Al2GeTi (I-4m2) | DFT (r2SCAN) | elastic shear modulus: 84 GPa | Young's modulus: 203 GPa
HgHf2GeTe2 (P63/mmc) | r2SCAN+rVV10 | elastic shear modulus: 21 GPa | Young's modulus: 53 GPa
CuMn5Sb3 (P4/nmm) | DFT (r2SCAN) | elastic shear modulus: 27 GPa | Young's modulus: 68 GPa
Cs2Be17NiHf18SnTe17 (C2) | r2SCAN+rVV10 | elastic shear modulus: 21 GPa | Young's modulus: 52 GPa
CoPt8 (Immm) | DFT (r2SCAN) | elastic shear modulus: 83 GPa | Young's modulus: 224 GPa
AcB4C2La (R-3m) | DFT (r2SCAN) | elastic shear modulus: 99 GPa | Young's modulus: 238 GPa
Ir8KNaSi8Sr3 (I4mm) | r2SCAN+rVV10 | elastic shear modulus: 46 GPa | Young's modulus: 115 GPa
HN5UY2Zr (P1) | DFT (r2SCAN) | elastic shear modulus: 68 GPa | Young's modulus: 174 GPa